DFT results

[r2SCAN+rVV10] titanium nitride (001) on top of Ta-terminated tungsten carbide-type tantalum nitride (10−11): work of separation = 2.65 J/m^2, work of adhesion (capped at twice the metal surface energy) = 2.65 J/m^2, contact angle (CA) = 61 deg, interfacial distance = 2.25 Å
[r²SCAN] VNi2 on 6H-SiC(0001): interfacial energy γ = 1.44 J/m^2
[r2SCAN+rVV10] I41/amd Mg2NF(001) on F-43m ZnSe(110): work of separation = 0.45 J/m^2, shortest nearest-neighbor distance across the interface = 2.00 Å, interface dipole (ID) = -1.08 eV
[r2SCAN+rVV10] Pm-3m TbMg(100) on R-3m CuCrO2(1-102): shortest nearest-neighbor distance across the interface = 2.01 Å, interface dipole (ID) = -0.97 eV